* wurtzite Al0.67Sc0.33N with Zn on 8.33% of the cation sites and Si on 8.33% of the cation sites, stress-free, one quasi-random Al24Sc16Si4Zn4N48 cell: r²SCAN+rVV10 mean Al bond length 1.901 Å
* perovskite SrZrO3 with 1 Al and 1 Nb both substituting for Zr per 8 formula units, lowest arrangement found, stress-free, space group P-1: r²SCAN+rVV10 (remark: not checked against measurements) mean aluminum–ligand distance 1.962 Å, shortest nearest-neighbour bond length at Al sites 1.931 Å, ECN of Al 5.8, maximum atomic displacement of Al relative to its ideal position 0.00 Å, maximum atomic displacement of O relative to its ideal position 0.54 Å